Calculated properties

Sc3ZrGe2C2 (P3m1), Ti substituting for Zr, 1 in 4 by r2SCAN meta-GGA → DOS within ~0.4 eV of E_F 0.273 states/eV per atom
Ti-Ag compound Ti2Ag (I4/mmm), copper incorporated on the titanium sublattice (CuTi), substitution level 1/18 by HISS → DOS within ~0.4 eV of E_F 0.403 states/eV per atom
Ca-La-Ag-Ga compound Ca5LaAg4Ga2 (Cmmm), two dopants in close proximity by HISS → DOS within ~0.4 eV of E_F 0.538 states/eV per atom
HfTi7C2N2 (Pmm2), neutral vacant titanium site (VTi) (site 2 of 5), simulation box of 36 atoms by r²SCAN+SOC → DOS within ~0.4 eV of E_F 0.609 states/eV per atom